Relaxed structures from a DFT study of Ga on Zn's site next to Na on Zn's site in ZnO (P63mc)

They can include metastable forms and reference structures, such as a clean host or a free molecule. Learned potentials proposed many of the starting structures, and made any amorphous part.

A periodic cell (GaNaO70Zn68), relaxed in HSE06:
140
Lattice="0 11.2562 -5.221 8.1234 -8.4421 -5.221 -8.1234 -8.4421 -5.221" pbc="T T T"
O 0.001 -9.373 -13.693
O 0.003 -3.766 -13.693
Zn -0.022 -7.512 -13.061
Zn -1.631 -4.681 -13.052
Zn 1.627 -4.677 -13.055
Zn -3.24 -1.871 -13.055
Zn 3.239 -1.872 -13.054
Zn -0.006 -1.878 -13.048
O 0.007 -13.15 -11.079
O -1.623 -10.316 -11.075
O 1.614 -10.315 -11.081
O -3.244 -7.51 -11.066
O 0.003 -7.493 -11.099
O 3.217 -7.516 -11.055
O -1.629 -4.687 -11.075
O 1.628 -4.717 -11.087
O -3.258 -1.864 -11.067
O 0.027 -1.926 -11.072
O 3.247 -1.879 -11.07
O -1.444 0.825 -11.14
O -5.125 0.888 -11.104
O 1.671 0.933 -11.066
O 4.889 0.932 -11.073
Zn -1.623 -12.198 -10.465
Zn -0.001 -9.369 -10.455
Zn -1.623 -6.562 -10.451
Ga -6.528 1.858 -10.46
Na -3.226 1.865 -10.461
Zn -0.021 -15.003 -10.446
Zn 1.606 -12.178 -10.435
Zn 1.617 -6.575 -10.416
Zn 0.007 -3.779 -10.435
Zn 3.238 -3.751 -10.44
Zn -3.248 -3.743 -10.44
Zn -4.894 -0.962 -10.447
Zn -1.593 -0.954 -10.444
Zn 1.617 -0.938 -10.447
Zn 4.863 -0.943 -10.444
Zn 0.016 1.859 -10.448
Zn 3.264 1.881 -10.443
Zn 6.46 1.902 -10.44
O -6.511 1.872 -8.582
O -1.621 -12.217 -8.492
O 1.614 -12.191 -8.454
O 0.013 -9.365 -8.486
O 3.247 -9.383 -8.456
O -4.89 -6.562 -8.47
O -1.609 -6.558 -8.481
O 4.868 -6.567 -8.483
O -6.5 -3.753 -8.467
O -3.251 -3.753 -8.456
O 0.004 -3.759 -8.454
O 3.24 -3.748 -8.454
O 6.504 -3.746 -8.458
O -4.884 -0.94 -8.465
O -1.622 -0.949 -8.45
O 1.626 -0.939 -8.455
O 4.874 -0.937 -8.46
O 0.006 1.873 -8.452
O 3.259 1.878 -8.456
O 6.497 1.882 -8.464
O -4.886 4.691 -8.459
O -1.623 4.7 -8.451
O 1.626 4.687 -8.457
O 4.876 4.694 -8.466
O -3.25 -9.387 -8.435
O 1.621 -6.564 -8.442
O -3.254 1.877 -8.256
Zn -4.883 -10.322 -7.855
Zn 4.871 -4.694 -7.861
Zn -1.597 -10.335 -7.835
Zn 1.614 -10.312 -7.823
Zn 4.862 -10.327 -7.84
Zn -3.241 -7.487 -7.831
Zn -0.008 -7.507 -7.819
Zn 3.252 -7.504 -7.841
Zn -4.875 -4.691 -7.833
Zn -1.625 -4.694 -7.824
Zn 1.623 -4.691 -7.817
Zn -6.501 -1.884 -7.838
Zn -3.249 -1.874 -7.835
Zn 0.001 -1.881 -7.832
Zn 3.249 -1.874 -7.83
Zn 6.495 -1.874 -7.836
Zn -4.853 0.924 -7.817
Zn -1.624 0.936 -7.82
Zn 1.626 0.94 -7.84
Zn 4.871 0.934 -7.828
Zn -0.006 3.746 -7.84
Zn -3.246 3.752 -7.82
Zn 3.252 3.755 -7.838
Zn -1.632 6.567 -7.842
Zn 1.631 6.559 -7.84
O 3.259 -7.502 -5.852
O 6.497 -7.5 -5.862
O -3.253 -7.318 -5.912
O 4.876 -4.688 -5.871
O 3.257 3.755 -5.852
O 1.605 6.543 -5.854
O -1.622 6.585 -5.851
O -6.51 -7.616 -5.816
O 0.005 -7.504 -5.838
O -4.911 -4.671 -5.849
O -1.609 -4.653 -5.842
O 1.631 -4.69 -5.833
O -3.259 -1.878 -5.846
O 0.006 -1.872 -5.841
O 3.257 -1.873 -5.841
O -1.611 0.923 -5.812
O 1.631 0.944 -5.849
O -0.006 3.746 -5.846
O -3.253 3.778 -5.817
O 0.035 9.437 -5.814
Zn -3.255 1.877 -5.273
Zn 1.626 -6.573 -5.224
Zn 4.87 -6.552 -5.231
Zn -4.848 -6.541 -5.218
Zn -1.627 -6.549 -5.227
Zn -3.259 -3.762 -5.235
Zn 3.26 -3.753 -5.229
Zn 0.011 -3.744 -5.214
Zn -1.63 -0.95 -5.222
Zn -4.883 -0.947 -5.218
Zn 1.629 -0.931 -5.24
Zn 4.881 -0.94 -5.202
Zn 0.002 1.872 -5.221
Zn 3.256 1.879 -5.232
Zn -1.622 4.699 -5.227
Zn 1.622 4.67 -5.231
Zn 0.002 7.485 -5.23
O -3.258 -3.757 -3.243
O 3.254 -3.756 -3.242
O 0.004 -3.742 -3.217
O -1.628 -0.946 -3.223
O 1.613 -0.931 -3.245
O 0.005 1.872 -3.222
Zn -0.003 -1.87 -2.64
Zn -1.639 0.943 -2.637
Zn 1.631 0.939 -2.642
Zn 0.002 3.756 -2.624

A periodic cell (GaNaO70Zn68), relaxed in DD-r2SCAN (23.1% exact exchange):
140
Lattice="0 11.1744 -5.1763 8.0644 -8.3808 -5.1763 -8.0644 -8.3808 -5.1763" pbc="T T T"
O 0.002 -9.303 -13.576
O 0.004 -3.738 -13.574
Zn -0.02 -7.456 -12.948
Zn -1.618 -4.647 -12.941
Zn 1.615 -4.645 -12.94
Zn -3.214 -1.857 -12.943
Zn -0.006 -1.865 -12.935
Zn 3.214 -1.858 -12.941
O 0.008 -13.053 -10.984
O -1.61 -10.239 -10.98
O 1.602 -10.238 -10.985
O -3.219 -7.456 -10.97
O 3.193 -7.462 -10.959
O 0.004 -7.438 -11.001
O -1.616 -4.654 -10.978
O 1.616 -4.684 -10.987
O -3.232 -1.853 -10.97
O 0.026 -1.914 -10.974
O 3.222 -1.865 -10.972
O -1.431 0.816 -11.043
O -5.085 0.882 -11.007
O 1.658 0.928 -10.967
O 4.853 0.925 -10.977
Zn -0.019 -14.892 -10.358
Zn -1.61 -12.108 -10.379
Zn -0.001 -9.299 -10.366
Zn -1.611 -6.514 -10.361
Zn 3.213 -3.723 -10.35
Zn -4.854 -0.956 -10.357
Zn -1.581 -0.95 -10.35
Zn 1.603 -0.93 -10.356
Zn 4.826 -0.937 -10.355
Ga -6.479 1.847 -10.369
Na -3.201 1.85 -10.374
Zn 0.018 1.848 -10.355
Zn 3.242 1.868 -10.353
Zn 6.414 1.888 -10.352
Zn 1.594 -12.087 -10.344
Zn 1.606 -6.528 -10.322
Zn 0.007 -3.753 -10.342
Zn -3.223 -3.717 -10.349
O -6.464 1.859 -8.505
O -1.608 -12.128 -8.42
O 1.601 -12.101 -8.379
O -3.224 -9.318 -8.363
O 0.013 -9.296 -8.411
O 3.222 -9.315 -8.381
O -4.852 -6.514 -8.395
O -1.597 -6.51 -8.405
O 1.609 -6.517 -8.364
O 4.833 -6.519 -8.413
O -6.451 -3.726 -8.393
O -3.226 -3.726 -8.379
O 0.004 -3.732 -8.376
O 3.216 -3.721 -8.379
O 6.457 -3.717 -8.386
O -4.848 -0.933 -8.39
O -1.609 -0.943 -8.373
O 1.615 -0.932 -8.38
O 4.839 -0.929 -8.386
O 0.008 1.86 -8.375
O 3.237 1.865 -8.381
O 6.451 1.869 -8.39
O -4.853 4.658 -8.384
O -1.609 4.667 -8.375
O 1.615 4.652 -8.382
O 4.842 4.66 -8.393
O -3.231 1.864 -8.185
Zn -1.586 -10.26 -7.77
Zn 4.826 -10.252 -7.774
Zn -4.843 -10.247 -7.788
Zn 1.601 -10.236 -7.754
Zn -3.216 -7.434 -7.764
Zn 3.23 -7.45 -7.774
Zn -4.838 -4.656 -7.765
Zn -1.613 -4.661 -7.754
Zn 4.836 -4.659 -7.797
Zn -6.454 -1.87 -7.773
Zn -3.226 -1.86 -7.766
Zn 0.003 -1.868 -7.762
Zn 3.226 -1.86 -7.763
Zn 6.45 -1.859 -7.771
Zn -4.822 0.918 -7.751
Zn -1.611 0.929 -7.755
Zn 1.617 0.933 -7.772
Zn 4.838 0.928 -7.761
Zn -3.223 3.728 -7.756
Zn -0.005 3.72 -7.772
Zn 3.23 3.728 -7.771
Zn -1.62 6.521 -7.775
Zn 1.621 6.512 -7.772
Zn -0.008 -7.453 -7.749
Zn 1.612 -4.657 -7.748
O -3.23 -7.264 -5.857
O -6.463 -7.559 -5.765
O 0.006 -7.449 -5.783
O 3.237 -7.447 -5.8
O 6.451 -7.445 -5.813
O 1.621 -4.655 -5.779
O 4.842 -4.654 -5.822
O -4.877 -4.636 -5.797
O -1.596 -4.621 -5.787
O -3.235 -1.866 -5.793
O 0.007 -1.859 -5.787
O 3.234 -1.859 -5.789
O -1.599 0.915 -5.762
O 1.621 0.937 -5.797
O -0.005 3.719 -5.794
O 3.235 3.728 -5.8
O -3.23 3.752 -5.768
O -1.611 6.539 -5.799
O 1.595 6.497 -5.801
O 0.036 9.37 -5.763
Zn -4.819 -6.494 -5.173
Zn -1.613 -6.503 -5.179
Zn 1.617 -6.525 -5.178
Zn 4.837 -6.504 -5.187
Zn -3.236 -3.737 -5.19
Zn 0.013 -3.718 -5.167
Zn 3.238 -3.725 -5.184
Zn -4.848 -0.94 -5.173
Zn -1.618 -0.944 -5.177
Zn 1.618 -0.924 -5.193
Zn 4.847 -0.933 -5.16
Zn -3.232 1.864 -5.233
Zn 0.003 1.859 -5.177
Zn 3.234 1.866 -5.187
Zn 1.612 4.637 -5.187
Zn -1.61 4.666 -5.184
Zn 0.003 7.434 -5.188
O -3.236 -3.73 -3.214
O 0.005 -3.714 -3.185
O 3.232 -3.729 -3.212
O -1.617 -0.94 -3.194
O 1.604 -0.924 -3.214
O 0.006 1.859 -3.193
Zn -0.002 -1.856 -2.616
Zn -1.628 0.937 -2.617
Zn 1.621 0.934 -2.618
Zn 0.002 3.729 -2.603
